Simulation summary

two-atom system of uncharged V and Ga in free space, lowest-energy state found, separate α and β spatial orbitals / scalar-relativistic r2SCAN / ⟨S²⟩ at 0.25 Å 2.00 / ⟨S²⟩ at 0.3 Å 2.01 / ⟨S²⟩ at 0.35 Å 2.01 / ⟨S²⟩ at 0.4 Å 2.01 / ⟨S²⟩ at 0.45 Å 2.01 / ⟨S²⟩ at 0.5 Å 2.01
F/α-cristobalite SiO2(101) at a coverage of 4.9 nm⁻², etch step (*O)3SiF + HCl(g) → (*O)2SiClF + *OH (HCl breaking the Si-O back bond), supercell cross-section 1.63 nm² / r2SCAN+rVV10 / HOMO level of the slab before the etch step (E_vac = 0) -9.39 eV / E_LUMO − E_vac of the slab before reaction -2.33 eV / outward dipole moment of the cell at the TS relative to the unreacted surface -0.17 e Å
wurtzite AlN (P63mc), interstitial H, charge -1, no free-carrier scattering, 1e20 defects/cm³, averaged over directions / r2SCAN + T-matrix and Boltzmann transport (remark: this method missed its lab check on dopants that give free carriers; the defect's scattering is probably a little low) / LTC at 300 K with the defect modelled as massless and altering only the interatomic force constants 267 W m⁻¹ K⁻¹
P63mc ZnO containing 1.2×10²¹ cm⁻³ of Mo_Zn substitutional defects (2.78% of Zn sites), neutral dopants in a periodic supercell, lattice constants fixed at the undoped r2SCAN values, 3m site symmetry / r²SCAN (remark: not checked against measurements) / average linear lattice expansion if the cell were free to relax 0.426 % / lattice strain Δc/c₀ at zero stress -0.060 % / linear strain transverse to c on releasing the cell constraint 0.670 % / ratio of linear lattice strain to dopant concentration, ε/N 3.63 Å³ / theoretical ΔEg from dopant-induced strain only -0.010 eV